| compound | space group | system | theory | e²qQ/h of ²⁷Al [MHz] | integrated spin magnetization in the atom's Voronoi volume [electrons] |
|---|---|---|---|---|---|
| wurtzite AlN | P63mc | Y on Al's site next to Zn on Al's site, charge +1, spin 1, about C1 symmetry, nucleus: Al with 4 N at 1.87 to 1.91 Å, 4.61 Å from the atom with the most spin | DD-PBE0 on HSE06 geometries | 5.09 | -0.003 |